First-principles data

PtSi₂ (Fm-3m) by TM => atomic volume 15.8 A^3/atom
HfTiN(001) slab (C2/m), 14.5 Å film by r²SCAN => mean distance to the closest neighbouring atom 2.127 Å, height difference between the highest and lowest nuclei in the film 12.28 Å, shortest interatomic distance 2.051 Å
HfZr₄Ag (P4/mmm) by PET-OMat-S (machine-learned potential) => stiffness matrix element C44 58.92 GPa, Poisson's ratio νH in the Hill approximation 0.321, longitudinal sound speed in the polycrystalline material 4.174 km/s, S-wave velocity of the polycrystalline material 2.142 km/s, θD from the mean sound velocity 254.6 K
CdGa5Al5O16 (Cm), neutral O vacancy (site 4 of 12), 27-atom cell, from the pure elements by vdW-DF-cx (remark: doubtful: it includes the strain energy of another functional's geometry) => defect formation energy 5.56 eV